First-principles data

DFT-r2SCAN gives substitutional B paired with interstitial Ni in Si (charge state -1) (remark: such values missed their lab check; one k-point can split like atoms by about 0.3 eV; the frozen core may make Si's shifts 10 to 20% too large) a Si 2p ΔBE (initial state, defective minus perfect crystal, 3-atom average at 2.0 Å from the defect center) of -0.22 eV, an initial-state Si 2p core-level shift ΔE_B with respect to the perfect crystal for the atom at 3.0 Å from the defect centre of -0.28 eV, a Si 2p ΔBE (initial state, defective minus perfect crystal, 3-atom average at 3.1 Å from the defect center) of -0.25 eV, a Si 2p ΔBE (initial state, defective minus perfect crystal, 3-atom average at 3.7 Å from the defect center) of -0.25 eV, a Si 2p ΔBE (initial state, defective minus perfect crystal, 5-atom average at 3.9 Å from the defect center) of -0.30 eV and a Si 2p ΔBE (initial state, defective minus perfect crystal, 3-atom average at 4.6 Å from the defect center) of -0.33 eV.